Calculations on LiSiB$_6$ [Cmce] with r2SCAN yield a phonon contribution to the Helmholtz free energy (T = 50 K) of 113 meV/atom, a phonon contribution to the Helmholtz free energy (T = 100 K) of 113 meV/atom, a phonon contribution to the Helmholtz free energy (T = 200 K) of 111 meV/atom, a phonon contribution to the Helmholtz free energy (T = 298 K) of 105 meV/atom, a phonon contribution to the Helmholtz free energy (T = 600 K) of 59 meV/atom and a phonon contribution to the Helmholtz free energy (T = 1000 K) of -50 meV/atom. Calculations on BaPtIrO$_6$ [P312] with r2SCAN yield a phonon contribution to the Helmholtz free energy (T = 50 K) of 66 meV/atom, a phonon contribution to the Helmholtz free energy (T = 100 K) of 63 meV/atom, a phonon contribution to the Helmholtz free energy (T = 200 K) of 52 meV/atom, a phonon contribution to the Helmholtz free energy (T = 298 K) of 33 meV/atom, a phonon contribution to the Helmholtz free energy (T = 600 K) of -60 meV/atom and a phonon contribution to the Helmholtz free energy (T = 1000 K) of -238 meV/atom. Calculations on BaP3 [C2/m] with r2SCAN yield a phonon contribution to the Helmholtz free energy (T = 50 K) of 40 meV/atom, a phonon contribution to the Helmholtz free energy (T = 100 K) of 37 meV/atom, a phonon contribution to the Helmholtz free energy (T = 200 K) of 20 meV/atom, a phonon contribution to the Helmholtz free energy (T = 298 K) of -7 meV/atom, a phonon contribution to the Helmholtz free energy (T = 600 K) of -130 meV/atom and a phonon contribution to the Helmholtz free energy (T = 1000 K) of -352 meV/atom. Calculations on K$_3$GeSe$_3$ [C2/m] with r2SCAN+rVV10 yield a phonon contribution to the Helmholtz free energy (T = 50 K) of 22 meV/atom, a phonon contribution to the Helmholtz free energy (T = 100 K) of 15 meV/atom, a phonon contribution to the Helmholtz free energy (T = 200 K) of -11 meV/atom, a phonon contribution to the Helmholtz free energy (T = 298 K) of -49 meV/atom, a phonon contribution to the Helmholtz free energy (T = 600 K) of -210 meV/atom and a phonon contribution to the Helmholtz free energy (T = 1000 K) of -483 meV/atom. Calculations on YSbF$_8$ [P2$_1$/m] with r2SCAN yield a phonon contribution to the Helmholtz free energy (T = 50 K) of 55 meV/atom, a phonon contribution to the Helmholtz free energy (T = 100 K) of 53 meV/atom, a phonon contribution to the Helmholtz free energy (T = 200 K) of 41 meV/atom, a phonon contribution to the Helmholtz free energy (T = 298 K) of 20 meV/atom, a phonon contribution to the Helmholtz free energy (T = 600 K) of -82 meV/atom and a phonon contribution to the Helmholtz free energy (T = 1000 K) of -273 meV/atom. With r2SCAN+U, we obtain for SrNi$_2$F$_8$ [C2] a phonon contribution to the Helmholtz free energy (T = 50 K) of 55 meV/atom, a phonon contribution to the Helmholtz free energy (T = 100 K) of 53 meV/atom, a phonon contribution to the Helmholtz free energy (T = 200 K) of 42 meV/atom, a phonon contribution to the Helmholtz free energy (T = 298 K) of 22 meV/atom, a phonon contribution to the Helmholtz free energy (T = 600 K) of -77 meV/atom and a phonon contribution to the Helmholtz free energy (T = 1000 K) of -265 meV/atom. Calculations on SrGa$_2$Si$_2$O$_8$ feldspar with r2SCAN yield a phonon contribution to the Helmholtz free energy (T = 50 K) of 83 meV/atom, a phonon contribution to the Helmholtz free energy (T = 100 K) of 81 meV/atom, a phonon contribution to the Helmholtz free energy (T = 200 K) of 71 meV/atom, a phonon contribution to the Helmholtz free energy (T = 298 K) of 55 meV/atom, a phonon contribution to the Helmholtz free energy (T = 600 K) of -28 meV/atom and a phonon contribution to the Helmholtz free energy (T = 1000 K) of -190 meV/atom. Calculations on orthorhombic Fe3B [Pnma] with r2SCAN yield a phonon contribution to the Helmholtz free energy (T = 50 K) of 55 meV/atom, a phonon contribution to the Helmholtz free energy (T = 100 K) of 54 meV/atom, a phonon contribution to the Helmholtz free energy (T = 200 K) of 45 meV/atom, a phonon contribution to the Helmholtz free energy (T = 298 K) of 27 meV/atom, a phonon contribution to the Helmholtz free energy (T = 600 K) of -66 meV/atom and a phonon contribution to the Helmholtz free energy (T = 1000 K) of -247 meV/atom. With r2SCAN, we obtain for HfRh3B [Pm-3m] a phonon contribution to the Helmholtz free energy (T = 50 K) of 43 meV/atom, a phonon contribution to the Helmholtz free energy (T = 100 K) of 39 meV/atom, a phonon contribution to the Helmholtz free energy (T = 200 K) of 20 meV/atom, a phonon contribution to the Helmholtz free energy (T = 298 K) of -8 meV/atom, a phonon contribution to the Helmholtz free energy (T = 600 K) of -134 meV/atom and a phonon contribution to the Helmholtz free energy (T = 1000 K) of -359 meV/atom. Calculations on YNi$_2$B$_2$C [I4/mmm] with r2SCAN yield a phonon contribution to the Helmholtz free energy (T = 50 K) of 71 meV/atom, a phonon contribution to the Helmholtz free energy (T = 100 K) of 70 meV/atom, a phonon contribution to the Helmholtz free energy (T = 200 K) of 61 meV/atom, a phonon contribution to the Helmholtz free energy (T = 298 K) of 45 meV/atom, a phonon contribution to the Helmholtz free energy (T = 600 K) of -40 meV/atom and a phonon contribution to the Helmholtz free energy (T = 1000 K) of -207 meV/atom. With r2SCAN, we obtain for TiNiSb [F$\bar{4}$3m] a phonon contribution to the Helmholtz free energy (T = 50 K) of 31 meV/atom, a phonon contribution to the Helmholtz free energy (T = 100 K) of 28 meV/atom, a phonon contribution to the Helmholtz free energy (T = 200 K) of 10 meV/atom, a phonon contribution to the Helmholtz free energy (T = 298 K) of -19 meV/atom, a phonon contribution to the Helmholtz free energy (T = 600 K) of -150 meV/atom and a phonon contribution to the Helmholtz free energy (T = 1000 K) of -383 meV/atom. Calculations on ordered Mg$_{0.25}$Zn$_{0.75}$S [I$\bar{4}$2m] with r2SCAN yield a phonon contribution to the Helmholtz free energy (T = 50 K) of 41 meV/atom, a phonon contribution to the Helmholtz free energy (T = 100 K) of 38 meV/atom, a phonon contribution to the Helmholtz free energy (T = 200 K) of 23 meV/atom, a phonon contribution to the Helmholtz free energy (T = 298 K) of -1 meV/atom, a phonon contribution to the Helmholtz free energy (T = 600 K) of -118 meV/atom and a phonon contribution to the Helmholtz free energy (T = 1000 K) of -331 meV/atom. Calculations on Ca$_3$GeO$_4$Cl$_2$ [Pnma] with r2SCAN yield a phonon contribution to the Helmholtz free energy (T = 50 K) of 54 meV/atom, a phonon contribution to the Helmholtz free energy (T = 100 K) of 51 meV/atom, a phonon contribution to the Helmholtz free energy (T = 200 K) of 39 meV/atom, a phonon contribution to the Helmholtz free energy (T = 298 K) of 17 meV/atom, a phonon contribution to the Helmholtz free energy (T = 600 K) of -88 meV/atom and a phonon contribution to the Helmholtz free energy (T = 1000 K) of -283 meV/atom. Calculations on monoclinic AgSbS$_2$ [C2/c] with r2SCAN yield a phonon contribution to the Helmholtz free energy (T = 50 K) of 28 meV/atom, a phonon contribution to the Helmholtz free energy (T = 100 K) of 21 meV/atom, a phonon contribution to the Helmholtz free energy (T = 200 K) of -4 meV/atom, a phonon contribution to the Helmholtz free energy (T = 298 K) of -40 meV/atom, a phonon contribution to the Helmholtz free energy (T = 600 K) of -193 meV/atom and a phonon contribution to the Helmholtz free energy (T = 1000 K) of -455 meV/atom. Calculations on L12 Pt$_3$Ag with r2SCAN yield a phonon contribution to the Helmholtz free energy (T = 50 K) of 22 meV/atom, a phonon contribution to the Helmholtz free energy (T = 100 K) of 16 meV/atom, a phonon contribution to the Helmholtz free energy (T = 200 K) of -9 meV/atom, a phonon contribution to the Helmholtz free energy (T = 298 K) of -46 meV/atom, a phonon contribution to the Helmholtz free energy (T = 600 K) of -204 meV/atom and a phonon contribution to the Helmholtz free energy (T = 1000 K) of -472 meV/atom. Calculations on Ag$_2$PdF$_4$ [I4/mmm] with r2SCAN yield a phonon contribution to the Helmholtz free energy (T = 50 K) of 36 meV/atom, a phonon contribution to the Helmholtz free energy (T = 100 K) of 30 meV/atom, a phonon contribution to the Helmholtz free energy (T = 200 K) of 8 meV/atom, a phonon contribution to the Helmholtz free energy (T = 298 K) of -24 meV/atom, a phonon contribution to the Helmholtz free energy (T = 600 K) of -164 meV/atom and a phonon contribution to the Helmholtz free energy (T = 1000 K) of -408 meV/atom. Calculations on CdSnSb2 [I-42d] with r2SCAN+rVV10 yield a phonon contribution to the Helmholtz free energy (T = 50 K) of 19 meV/atom, a phonon contribution to the Helmholtz free energy (T = 100 K) of 12 meV/atom, a phonon contribution to the Helmholtz free energy (T = 200 K) of -18 meV/atom, a phonon contribution to the Helmholtz free energy (T = 298 K) of -59 meV/atom, a phonon contribution to the Helmholtz free energy (T = 600 K) of -228 meV/atom and a phonon contribution to the Helmholtz free energy (T = 1000 K) of -513 meV/atom. With r2SCAN, we obtain for CsGaTiO$_4$ [Cm] a phonon contribution to the Helmholtz free energy (T = 50 K) of 61 meV/atom, a phonon contribution to the Helmholtz free energy (T = 100 K) of 57 meV/atom, a phonon contribution to the Helmholtz free energy (T = 200 K) of 41 meV/atom, a phonon contribution to the Helmholtz free energy (T = 298 K) of 18 meV/atom, a phonon contribution to the Helmholtz free energy (T = 600 K) of -92 meV/atom and a phonon contribution to the Helmholtz free energy (T = 1000 K) of -293 meV/atom. With r2SCAN, we obtain for skutterudite IrAs$_3$ a phonon contribution to the Helmholtz free energy (T = 50 K) of 37 meV/atom, a phonon contribution to the Helmholtz free energy (T = 100 K) of 35 meV/atom, a phonon contribution to the Helmholtz free energy (T = 200 K) of 20 meV/atom, a phonon contribution to the Helmholtz free energy (T = 298 K) of -5 meV/atom, a phonon contribution to the Helmholtz free energy (T = 600 K) of -123 meV/atom and a phonon contribution to the Helmholtz free energy (T = 1000 K) of -339 meV/atom. Calculations on Ag$_2$GeSeS$_2$ [Cmc2$_1$] with r2SCAN yield a phonon contribution to the Helmholtz free energy (T = 50 K) of 28 meV/atom, a phonon contribution to the Helmholtz free energy (T = 100 K) of 21 meV/atom, a phonon contribution to the Helmholtz free energy (T = 200 K) of -5 meV/atom, a phonon contribution to the Helmholtz free energy (T = 298 K) of -42 meV/atom, a phonon contribution to the Helmholtz free energy (T = 600 K) of -197 meV/atom and a phonon contribution to the Helmholtz free energy (T = 1000 K) of -462 meV/atom. Calculations on RhSn$_2$ [Cmce] with r2SCAN yield a phonon contribution to the Helmholtz free energy (T = 50 K) of 23 meV/atom, a phonon contribution to the Helmholtz free energy (T = 100 K) of 18 meV/atom, a phonon contribution to the Helmholtz free energy (T = 200 K) of -5 meV/atom, a phonon contribution to the Helmholtz free energy (T = 298 K) of -40 meV/atom, a phonon contribution to the Helmholtz free energy (T = 600 K) of -190 meV/atom and a phonon contribution to the Helmholtz free energy (T = 1000 K) of -450 meV/atom. With r2SCAN+rVV10, we obtain for ordered In$_{0.25}$Ga$_{0.75}$Sb [P$\bar{4}$3m] a phonon contribution to the Helmholtz free energy (T = 50 K) of 25 meV/atom, a phonon contribution to the Helmholtz free energy (T = 100 K) of 19 meV/atom, a phonon contribution to the Helmholtz free energy (T = 200 K) of -6 meV/atom, a phonon contribution to the Helmholtz free energy (T = 298 K) of -41 meV/atom, a phonon contribution to the Helmholtz free energy (T = 600 K) of -194 meV/atom and a phonon contribution to the Helmholtz free energy (T = 1000 K) of -456 meV/atom. With r2SCAN, we obtain for C15b AuBe$_5$ a phonon contribution to the Helmholtz free energy (T = 50 K) of 75 meV/atom, a phonon contribution to the Helmholtz free energy (T = 100 K) of 74 meV/atom, a phonon contribution to the Helmholtz free energy (T = 200 K) of 66 meV/atom, a phonon contribution to the Helmholtz free energy (T = 298 K) of 52 meV/atom, a phonon contribution to the Helmholtz free energy (T = 600 K) of -24 meV/atom and a phonon contribution to the Helmholtz free energy (T = 1000 K) of -180 meV/atom. With r2SCAN, we obtain for CsLiSeO$_4$ [P31c] a phonon contribution to the Helmholtz free energy (T = 50 K) of 65 meV/atom, a phonon contribution to the Helmholtz free energy (T = 100 K) of 61 meV/atom, a phonon contribution to the Helmholtz free energy (T = 200 K) of 46 meV/atom, a phonon contribution to the Helmholtz free energy (T = 298 K) of 23 meV/atom, a phonon contribution to the Helmholtz free energy (T = 600 K) of -84 meV/atom and a phonon contribution to the Helmholtz free energy (T = 1000 K) of -280 meV/atom. With r2SCAN, we obtain for half-Heusler ZrCoBi a phonon contribution to the Helmholtz free energy (T = 50 K) of 30 meV/atom, a phonon contribution to the Helmholtz free energy (T = 100 K) of 26 meV/atom, a phonon contribution to the Helmholtz free energy (T = 200 K) of 7 meV/atom, a phonon contribution to the Helmholtz free energy (T = 298 K) of -23 meV/atom, a phonon contribution to the Helmholtz free energy (T = 600 K) of -157 meV/atom and a phonon contribution to the Helmholtz free energy (T = 1000 K) of -395 meV/atom. Calculations on ZnBeS$_2$ [I$\bar{4}$2d] with r2SCAN yield a phonon contribution to the Helmholtz free energy (T = 50 K) of 56 meV/atom, a phonon contribution to the Helmholtz free energy (T = 100 K) of 55 meV/atom, a phonon contribution to the Helmholtz free energy (T = 200 K) of 44 meV/atom, a phonon contribution to the Helmholtz free energy (T = 298 K) of 26 meV/atom, a phonon contribution to the Helmholtz free energy (T = 600 K) of -69 meV/atom and a phonon contribution to the Helmholtz free energy (T = 1000 K) of -252 meV/atom. Calculations on Al$_4$(P$_2$S$_6$)$_3$ [C2] with r2SCAN+rVV10 yield a phonon contribution to the Helmholtz free energy (T = 50 K) of 54 meV/atom, a phonon contribution to the Helmholtz free energy (T = 100 K) of 52 meV/atom, a phonon contribution to the Helmholtz free energy (T = 200 K) of 41 meV/atom, a phonon contribution to the Helmholtz free energy (T = 298 K) of 22 meV/atom, a phonon contribution to the Helmholtz free energy (T = 600 K) of -77 meV/atom and a phonon contribution to the Helmholtz free energy (T = 1000 K) of -265 meV/atom. With r2SCAN, we obtain for LiNdGeO4 [Pbcn] a phonon contribution to the Helmholtz free energy (T = 50 K) of 69 meV/atom, a phonon contribution to the Helmholtz free energy (T = 100 K) of 68 meV/atom, a phonon contribution to the Helmholtz free energy (T = 200 K) of 60 meV/atom, a phonon contribution to the Helmholtz free energy (T = 298 K) of 44 meV/atom, a phonon contribution to the Helmholtz free energy (T = 600 K) of -39 meV/atom and a phonon contribution to the Helmholtz free energy (T = 1000 K) of -204 meV/atom. With r2SCAN, we obtain for BaB$_4$Se$_7$ [Pmn2$_1$] a phonon contribution to the Helmholtz free energy (T = 50 K) of 53 meV/atom, a phonon contribution to the Helmholtz free energy (T = 100 K) of 50 meV/atom, a phonon contribution to the Helmholtz free energy (T = 200 K) of 35 meV/atom, a phonon contribution to the Helmholtz free energy (T = 298 K) of 12 meV/atom, a phonon contribution to the Helmholtz free energy (T = 600 K) of -98 meV/atom and a phonon contribution to the Helmholtz free energy (T = 1000 K) of -301 meV/atom. Calculations on CuGa$_2$AsS$_2$ [I$\bar{4}$m2] with r2SCAN yield a phonon contribution to the Helmholtz free energy (T = 50 K) of 37 meV/atom, a phonon contribution to the Helmholtz free energy (T = 100 K) of 33 meV/atom, a phonon contribution to the Helmholtz free energy (T = 200 K) of 16 meV/atom, a phonon contribution to the Helmholtz free energy (T = 298 K) of -12 meV/atom, a phonon contribution to the Helmholtz free energy (T = 600 K) of -138 meV/atom and a phonon contribution to the Helmholtz free energy (T = 1000 K) of -363 meV/atom. Calculations on Ba$_2$CaCrO$_6$ [Fm$\bar{3}$m] with r2SCAN yield a phonon contribution to the Helmholtz free energy (T = 50 K) of 53 meV/atom, a phonon contribution to the Helmholtz free energy (T = 100 K) of 51 meV/atom, a phonon contribution to the Helmholtz free energy (T = 200 K) of 38 meV/atom, a phonon contribution to the Helmholtz free energy (T = 298 K) of 16 meV/atom, a phonon contribution to the Helmholtz free energy (T = 600 K) of -89 meV/atom and a phonon contribution to the Helmholtz free energy (T = 1000 K) of -285 meV/atom. With r2SCAN, we obtain for La$_2$Hf$_2$O$_5$S$_2$ [I4/mmm] a phonon contribution to the Helmholtz free energy (T = 50 K) of 52 meV/atom, a phonon contribution to the Helmholtz free energy (T = 100 K) of 50 meV/atom, a phonon contribution to the Helmholtz free energy (T = 200 K) of 38 meV/atom, a phonon contribution to the Helmholtz free energy (T = 298 K) of 17 meV/atom, a phonon contribution to the Helmholtz free energy (T = 600 K) of -87 meV/atom and a phonon contribution to the Helmholtz free energy (T = 1000 K) of -282 meV/atom.